Simulation summary

We ran DFT (r2SCAN) on Al3CoNi2 (P4/mmm) and found that its volumetric mass density is 6.158 g/cm^3, its average distance from each atom to its closest neighbor is 2.464 Å, its lattice parameter a is 2.820 Å, its lattice parameter c is 8.725 Å and its mean first-shell distance at the Al site is 2.546 Å.
We ran DFT (PBEsol) on BaK2MnO8V2 (P-3m1) (remark: doubtful) and found that its hole effective mass (harmonic mean over directions) is 6.751 m_0.
We ran rev-vdW-DF2 on BaIn2O4 (R-3m) and found that its ΔH_f is -1.98 eV/atom.
When Ga2Ni2Se5 (P-3m1) is calculated with DFT-LDA, the bulk modulus is 49 GPa.
We ran non-SCC DFTB (tight binding) on β-cristobalite O2Si (Fd-3m) (under uniaxial strain of +3% in the [111] direction) and found that its strain energy is 9.548 meV per atom and its axial stress under uniaxial loading (tensile positive) is 6.365 GPa.
We ran DFT (PBEsol) on Ag2AuSn4 (C2/m) ((001) in-plane biaxial strain of -3%) and found that its average volume per atom is 22.3 Å³/atom.
We ran rMS-RPBEl on Pb3HgTe4 (P4/mmm) (at 4 GPa) and found that its R at 589 nm is 66.26 %, its refractive index n (λ = 193 nm) is 1.450 and its k at 193 nm is 1.664.
We ran DFT (r2SCAN) on TaCoPt2Al4 (P4/mmm) and found that its net magnetic moment μ is 0.15 Bohr magnetons per atom.